Computed values

When Ge<sub>32</sub>Sb<sub>33</sub>Te<sub>35</sub> glass is calculated with r²SCAN with HSE06's shift (remark: a learned potential made the glass), the refractive index at 1550 nm is 5.386. We ran r²SCAN+rVV10 on 21.2La<sub>2</sub>O<sub>3</sub>·36.4ZrO<sub>2</sub>·24.2SiO<sub>2</sub>·18.2HfO<sub>2</sub> glass (remark: a learned potential made the glass) and found that its density is 5.831 g/cm³, its Young's modulus is 104 GPa, its mean coordination of the cations is 6.17, its mean bond length is 2.217 Å and its formation energy is -3.60 eV/atom. When non-crystalline Co<sub>84</sub>Nb<sub>16</sub> is calculated with DFT (r2SCAN) (remark: a learned potential made the glass), the density is 8.901 g/cm³, the mean coordination is 12.5, the mean bond length is 2.576 Å and the formation energy is 0.0886 eV/atom. We ran r²SCAN with HSE06's shift on 75.7GeO<sub>2</sub>·8.1Ta<sub>2</sub>O<sub>5</sub>·16.2TiO<sub>2</sub> glass (remark: a learned potential made the glass) and found that its theoretical Tauc gap is 4.79 eV and its refractive index at 633 nm is 1.805. When (SnO<sub>2</sub>)<sub>0.713</sub>(In<sub>2</sub>O<sub>3</sub>)<sub>0.149</sub>(ZnO)<sub>0.138</sub> glass is calculated with r²SCAN with HSE06's shift (remark: a learned potential made the glass), the refractive index at 633 nm is 2.085. When 44.6Al<sub>2</sub>O<sub>3</sub>·23.2La<sub>2</sub>O<sub>3</sub>·10.7Sc<sub>2</sub>O<sub>3</sub>·21.4SiO<sub>2</sub> glass is calculated with hybrid DFT (HSE06) (remark: a learned potential made the glass), the theoretical gap with tail states is 5.45 eV. We ran r²SCAN+rVV10 on Si<sub>26</sub>C<sub>53</sub>N<sub>14</sub>O<sub>7</sub> glass (density 2.955 g/cm³) (remark: a learned potential made the glass) and found that its Young's modulus is 269 GPa, its mean coordination is 3.43, its mean bond length is 1.655 Å, its formation energy is -0.163 eV/atom and its pressure is 8.7 GPa. When amorphous B53Si47 oxynitride with 32% N is calculated with r²SCAN with HSE06's shift (remark: a learned potential made the glass), the theoretical Tauc gap is 5.04 eV and the refractive index at 633 nm is 1.595. When In<sub>17</sub>Sn<sub>9</sub>As<sub>14</sub>Se<sub>60</sub> glass is calculated with r²SCAN+rVV10 (remark: a learned potential made the glass), the density is 5.111 g/cm³, the Young's modulus is 25.2 GPa, the mean coordination is 3.20, the mean bond length is 2.636 Å and the formation energy is -0.337 eV/atom. When amorphous Ta54Si25Zr21 oxide is calculated with r²SCAN+rVV10 (remark: a learned potential made the glass), the density is 5.904 g/cm³, the Young's modulus is 82.7 GPa, the mean coordination of the cations is 5.31, the mean bond length is 1.933 Å and the formation energy is -3.11 eV/atom. We ran DFT (r2SCAN) on amorphous Zn40In34Sn26 oxide (remark: a learned potential made the glass) and found that its static dielectric constant is 15.3. When 40La<sub>2</sub>O<sub>3</sub>·35Ta<sub>2</sub>O<sub>5</sub>·25Al<sub>2</sub>O<sub>3</sub> glass is calculated with r²SCAN with HSE06's shift (remark: a learned potential made the glass), the theoretical Tauc gap is 5.11 eV and the refractive index at 633 nm is 2.012. When Y<sub>0.31</sub>Si<sub>0.24</sub>Zr<sub>0.24</sub>Hf<sub>0.21</sub>O<sub>1.435</sub>N<sub>0.273</sub> glass is calculated with r²SCAN+rVV10 (remark: a learned potential made the glass), the density is 5.675 g/cm³, the Young's modulus is 112 GPa, the mean coordination of the cations is 5.72, the mean bond length is 2.118 Å and the formation energy is -3.24 eV/atom. We ran r²SCAN+rVV10 on amorphous Si66C14N12B8 at 2.284 g/cm³ (remark: a learned potential made the glass) and found that its Young's modulus is 133 GPa, its mean bond length is 2.092 Å, its formation energy is 0.0531 eV/atom and its pressure is -4.4 GPa. We ran r²SCAN+rVV10 on (Al<sub>2</sub>O<sub>3</sub>)<sub>0.695</sub>(BaO)<sub>0.305</sub> glass (remark: a learned potential made the glass) and found that its density is 3.694 g/cm³, its Young's modulus is 109 GPa, its mean coordination of the cations is 5.01, its mean bond length is 2.098 Å and its formation energy is -3.25 eV/atom. When 60SiO<sub>2</sub>·40MgO glass is calculated with r²SCAN+rVV10 (remark: a learned potential made the glass), the density is 2.657 g/cm³, the Young's modulus is 86.0 GPa, the mean coordination of the cations is 4.33, the mean bond length is 1.805 Å and the formation energy is -2.97 eV/atom.